Simulation summary

ZrGeSi(021) slab (space group Cmcm) by the study of adsorption in HSE06+D4 (starting from r²SCAN's structures) -> adsorption energy of H by HSE06+D4 -0.27 eV, adsorption energy of N by HSE06+D4 -1.00 eV, adsorption energy of H less that of N by HSE06+D4 0.73 eV
W2Pd (space group C2/m), (001) surface by the study of adsorption in HSE06+D4 (starting from r²SCAN's structures) -> adsorption energy of H by HSE06+D4 -0.40 eV
NiCuZn₂(111) slab (space group P4/mmm) by the study of adsorption in HSE06+D4 (starting from r²SCAN's structures) -> adsorption energy of H by HSE06+D4 -0.51 eV, adsorption energy of CH3 by HSE06+D4 0.66 eV, adsorption energy of H less that of CH3 by HSE06+D4 -1.17 eV
NiIn₃(101) slab (space group P4₂/mnm) by the study of adsorption in HSE06+D4 (starting from r²SCAN's structures) -> adsorption energy of H by HSE06+D4 -0.26 eV, adsorption energy of CO by HSE06+D4 -1.40 eV, adsorption energy of H less that of CO by HSE06+D4 1.14 eV
Pd₄Sb(0001) slab (space group R3̄m) by the study of adsorption in HSE06+D4 (starting from r²SCAN's structures) -> adsorption energy of H by HSE06+D4 -0.76 eV, adsorption energy of S by HSE06+D4 -0.64 eV, adsorption energy of H less that of S by HSE06+D4 -0.11 eV
TaVO₄(011) slab (space group P2₁2₁2) by the study of adsorption in HSE06+D4 (starting from r²SCAN+rVV10's structures) -> adsorption energy of H by HSE06+D4 0.18 eV
Ni₃In₂Ge(101̄1) slab (space group P6/mmm) by the study of adsorption in HSE06+D4 (starting from r²SCAN's structures) -> adsorption energy of H by HSE06+D4 -0.27 eV, adsorption energy of S by HSE06+D4 -1.26 eV, adsorption energy of H less that of S by HSE06+D4 0.99 eV
Bi₄O₇(110) slab (space group P1̄), slab: large by the study of adsorption in HSE06+D4 (starting from r²SCAN's structures) -> adsorption energy of H by HSE06+D4 -1.25 eV
ordered In₀.₅Ga₀.₅N(100) slab (space group Pna2₁), slab: large by the study of adsorption in HSE06+D4 (starting from r²SCAN+rVV10's structures) -> adsorption energy of H by HSE06+D4 -1.44 eV
Ta8W7Au6 (space group Fmmm), (001) surface by the study of adsorption in HSE06+D4 (starting from r²SCAN's structures) -> adsorption energy of H by HSE06+D4 -0.22 eV
Zr₃N₂(011̄2) slab (space group R3̄c) by the study of adsorption in HSE06+D4 (starting from r²SCAN's structures) -> adsorption energy of H by HSE06+D4 -1.32 eV, adsorption energy of N by HSE06+D4 -2.49 eV, adsorption energy of H less that of N by HSE06+D4 1.17 eV
Pt₈Si₃S(001) slab (space group P4/nmm) by the study of adsorption in HSE06+D4 (starting from r²SCAN's structures) -> adsorption energy of H by HSE06+D4 -0.59 eV, adsorption energy of S by HSE06+D4 -0.38 eV, adsorption energy of H less that of S by HSE06+D4 -0.21 eV
HfGe(410) slab (space group Pnma) by the study of adsorption in HSE06+D4 (starting from r²SCAN's structures) -> adsorption energy of H by HSE06+D4 -0.38 eV, adsorption energy of N by HSE06+D4 -0.85 eV, adsorption energy of H less that of N by HSE06+D4 0.47 eV
BaPbBiSbO₆(001) slab (space group P2₁), slab: large by the study of adsorption in HSE06+D4 (starting from r²SCAN's structures) (remark: at this coverage) -> adsorption energy of H by HSE06+D4 0.21 eV
Ni₃In₂Sb(0001) slab (space group P3m1) by the study of adsorption in HSE06+D4 (starting from r²SCAN's structures) -> adsorption energy of H by HSE06+D4 -0.50 eV, adsorption energy of S by HSE06+D4 -1.10 eV, adsorption energy of H less that of S by HSE06+D4 0.59 eV
CuGaSi₂P₄(100) slab (space group I4̄), slab: large by the study of adsorption in HSE06+D4 (starting from r²SCAN's structures) (remark: at this coverage) -> adsorption energy of H by HSE06+D4 -0.10 eV